DFT results

compound & space group & theory & remark & highest optical phonon frequency at Γ [cm-1] \\
\hline
Sn$_{2}$Ge$_{3}$SeTe$_{4}$ & Imm2 & PBEsol & without LO-TO splitting & 160 \\